Calculated properties

crystal  case  functional  remark  result
bare ruthenium(0001)  H2O adsorbed on a full inhibitor layer of acetylacetone (enol) (bound by Hacac → C5H7O2* + ½ H2; 2.5 per nm²), 1.57 nm² cell  RPBE//r2SCAN+rVV10  r2SCAN+rVV10 missed its lab check on layers' densities and losses  ΔE_ads for the molecularly adsorbed state (negative = stable) 0.33 eV
free-standing (011) slab of monoclinic (P21/c) HfO₂ with 8 cation layers  with 2 H2O taken up on each face per 37 Å² cell  r2SCAN+rVV10  not checked against measurements  ΔE vs. bulk m-phase (P21/c) and free H₂O at 0 K 81.0 meV per cation
polar o-phase of ZrO₂ (Pca2_1) with Ge substituting 6.25% of the cations and 1.56% of the O sites left vacant without charge compensation  stress-free, one quasi-random Zr30Ge2O63 cell, uniform polarization reversal with the polar and spacer layers swapping roles  PBEsol  the same calculation in r2SCAN+rVV10 missed its lab check; real films switch at far lower fields  intrinsic switching field from the maximum slope of the energy path, forward 6.9 MV/cm; intrinsic coercive field from the maximum slope of the switching path, backward 4.6 MV/cm
amorphous SiO₂ surface bearing 4.1 OH groups per nm²  reaction [C2H2N3]* + HfCl4 → Cl* + [C2H2N3]HfCl3 at a full inhibitor layer of 1,2,4-triazole (bound by triazole + OH* → C2H2N3* + H2O; 3.4 per nm²), less one molecule per cell,, 1.45 nm² cell, gas at 10 Pa  transition-state theory on r2SCAN+rVV10  not checked against measurements; one patch of a glass that a learned potential made; the slab has a lower form; with estimated vibrations  log₁₀ of the net reaction rate per surface site (s⁻¹) at 150 °C, side reactions ignored -6.9; log₁₀ of the net reaction rate per surface site (s⁻¹) at 250 °C, side reactions ignored -3.1; log₁₀ of the net reaction rate per surface site (s⁻¹) at 350 °C, side reactions ignored -1.6